NbAlO4 (space group P-4m2), at 5 GPa; HSE06@PBE; calculated smallest direct gap: 4.371 eV